DFT-r2SCAN run on Sc3Ru2Pt, (101) film, about 12 Å thick ({310} on the underlying cubic axes), with Fe for the outermost Ru finished: total magnetic moment per atom = 0.21 Bohr magnetons per atom
DFT (LDA) run on V3CrMn (C2/c) finished: density of states N(E) averaged over approximately EF ± 0.4 eV = 0.788 states/eV per atom